Calculated properties

Compound	Space group	Case	Functional	Result
Ge₂NI	Pmn2₁	freestanding sheet, 1-layer slab	LDA	valence band maximum below the vacuum level 5.36 eV
ordered Sn₀.₂₅Si₀.₇₅	P4̄m2	neutral vacant Si site (Va_Si) (next to 2 Si and 2 Sn), 32-atom supercell, Si-rich conditions	PBE	formation enthalpy 2.05 eV